{"compound": "Au2 Cd1 In2", "space_group": "P6₃/mmc", "system": "neutral vacant Au site (VAu), Au-rich regime", "method": "DFT (r2SCAN)", "defect formation enthalpy ΔHf [eV]": 1.05}
{"compound": "Ge2 Ir1 Y2", "space_group": "C2/m", "system": "neutral vacant Y site (VY), Y-rich regime", "method": "hybrid DFT (HSE06)", "defect formation enthalpy ΔHf [eV]": 3.80}
{"compound": "Cs4 O5 Rh1", "space_group": "I4", "system": "neutral vacant O site (VO), O-rich regime", "method": "DFT (r2SCAN)", "defect formation enthalpy ΔHf [eV]": 0.76}
{"compound": "Ga1 In1 O6 Zn3", "space_group": "R3m", "system": "neutral vacant Zn site (VZn), Zn-rich regime", "method": "DFT (r2SCAN)", "defect formation enthalpy ΔHf [eV]": 6.42}
{"compound": "YTi2O5", "space_group": "Pmn21", "system": "neutral Ti vacancy, Ti-rich", "method": "r2SCAN+U", "defect formation enthalpy ΔHf [eV]": 3.42}
{"compound": "ordered Cd₀.₈Zn₀.₂Te", "space_group": "R3m", "system": "neutral vacant Te site (VTe), Te-rich regime", "method": "r2SCAN+rVV10", "defect formation enthalpy ΔHf [eV]": 2.65}
{"compound": "As1 Cu1 Ge1 Te1", "space_group": "Pca2₁", "system": "neutral vacant Te site (VTe), Te-rich regime", "method": "DFT (r2SCAN)", "defect formation enthalpy ΔHf [eV]": 1.64}
{"compound": "In1 S6 Sc3", "space_group": "R3", "system": "neutral vacant S site (VS), S-rich regime", "method": "DFT (r2SCAN)", "defect formation enthalpy ΔHf [eV]": 2.72}
{"compound": "Hg2 Ir2 O7", "space_group": "Fd-3m", "system": "neutral vacant O site (VO), O-rich regime", "method": "DFT (r2SCAN)", "defect formation enthalpy ΔHf [eV]": 0.94}
{"compound": "scheelite-type strontium tungsten oxide", "system": "neutral vacant O site (VO), O-rich regime", "method": "DFT (r2SCAN)", "defect formation enthalpy ΔHf [eV]": 5.70}
{"compound": "O6 Sr1 Te1 Ti1", "space_group": "P-31c", "system": "neutral vacant O site (VO), O-rich regime", "method": "DFT (r2SCAN)", "defect formation enthalpy ΔHf [eV]": 2.97}
{"compound": "yttrium aluminium monoclinic (Y₄Al₂O₉)", "space_group": "P2₁/c", "system": "neutral vacant O site (VO), O-rich regime", "method": "hybrid DFT (HSE06)", "defect formation enthalpy ΔHf [eV]": 5.80}
{"compound": "La2AgSe", "space_group": "Cmcm", "system": "neutral Ag vacancy, Ag-rich", "method": "DFT (r2SCAN)", "defect formation enthalpy ΔHf [eV]": 1.05}
{"compound": "dirubidium tetrathiomolybdate (Rb₂MoS₄)", "space_group": "Pnma", "system": "neutral vacant S site (VS), S-rich regime", "method": "DFT (r2SCAN)", "defect formation enthalpy ΔHf [eV]": 2.69}
{"compound": "ilmenite cadmium metatitanate", "system": "neutral vacant Cd site (VCd), Cd-rich regime", "method": "DFT (r2SCAN)", "defect formation enthalpy ΔHf [eV]": 5.35}
{"compound": "Al1 Ge1 Te1", "space_group": "R-3m", "system": "neutral vacant Te site (VTe), Te-rich regime", "method": "r2SCAN+D4", "defect formation enthalpy ΔHf [eV]": 3.22}
{"compound": "ordered Zr₀.₅Ti₀.₅N", "space_group": "P4/mmm", "system": "neutral vacant N site (VN), N-rich regime", "method": "DFT (r2SCAN)", "defect formation enthalpy ΔHf [eV]": 2.98}
{"compound": "Hf1 O6 Zr2", "space_group": "Pnnm", "system": "neutral vacant O site (VO), O-rich regime", "method": "DFT (r2SCAN)", "defect formation enthalpy ΔHf [eV]": 7.21}
{"compound": "Ba2Sb2O5", "space_group": "Pnma", "system": "neutral Ba vacancy, Ba-rich", "method": "DFT (r2SCAN)", "defect formation enthalpy ΔHf [eV]": 9.19}
{"compound": "Cr1 Fe3 O16 V4", "space_group": "C2", "system": "neutral vacant vanadium site (Va_V), V-rich regime", "method": "r2SCAN+U", "defect formation enthalpy ΔHf [eV]": 10.16}
{"compound": "Ag1 Te1 Y4", "space_group": "Pnma", "system": "neutral vacant Te site (VTe), Te-rich regime", "method": "r2SCAN+rVV10", "defect formation enthalpy ΔHf [eV]": 4.72}
{"compound": "barium zinc oxide (BaZnO₂)", "space_group": "Cmcm", "system": "neutral vacant Zn site (VZn), Zn-rich regime", "method": "r2SCAN+rVV10", "defect formation enthalpy ΔHf [eV]": 4.99}
{"compound": "chromous orthosilicate (Cr₂SiO₄)", "space_group": "Fddd", "system": "neutral vacant O site (VO), O-rich regime", "method": "DFT (r2SCAN)", "defect formation enthalpy ΔHf [eV]": 5.64}
{"compound": "Pt3 Si1 Y4", "space_group": "Pmm2", "system": "neutral vacant Pt site (VPt), Pt-rich regime", "method": "DFT (r2SCAN)", "defect formation enthalpy ΔHf [eV]": 2.66}